DFT results

Compound & Case & Method & Remark & +1/0 trap level above the valence band edge of amorphous Al2O3 [eV] & 0/-1 trap level above the valence band edge of amorphous Al2O3 [eV] \\
\hline
oxygen vacancy with incorporated hydrogen near the interface between amorphous Al2O3 and the amorphous SiO2 beneath it & 1.2 Å into the a-Al2O3 from interface 2 & r2SCAN & one site in one model; a metastable level in HSE06; the same calculation in HSE06 missed its lab check & 4.18 & 2.52 \\